Calculated properties

According to HSE06, YZnGa in P63mc (at 4 GPa) has a lowest zone-center optical phonon frequency (negative if imaginary) of 121.7 cm⁻¹.

At the HSE06 level, FeCaOS in P21, monoclinic (-1.2% biaxial strain parallel to (100)) shows an a-axis length of 3.803 Å, a unit-cell parameter b of 5.696 Å, a lattice parameter c of 6.757 Å, a volumetric mass density of 3.396 g/cm3, a mean nearest-neighbor separation of 2.137 Å and a shortest Ca–neighbor distance in the first coordination shell of 2.301 Å.

According to r2SCAN, CsCu3O2 in P-3m1 has a formation energy per atom of -0.84 eV per atom.

According to HISS, Ti6Ga2O in P-3m1 (remark: doubtful: the cell is unstable against strain in DFT) has a K0 of 157 GPa.

At the HSE06 level, CsK2BiF6 in R3 (at 1.5 GPa) shows a calculated band gap of 6.24 eV.

According to r2SCAN+SOC, Ir2Ru in Immm has a D(E) averaged from about 0.2 eV below to about 0.2 eV above EF of 0.845 states/eV per atom and an average band velocity magnitude at EF of 5.783 10⁵ m/s.

According to HSE06, Mg2AuBaSi in I4mm, tetragonal (remark: without LO-TO splitting) has a highest optical phonon frequency at Γ of 283 cm⁻¹.

According to SCAN, Mg2HfZrCu4 in P4/mmm has a D(E) averaged from about 0.2 eV below to about 0.2 eV above EF of 0.431 states/eV per atom.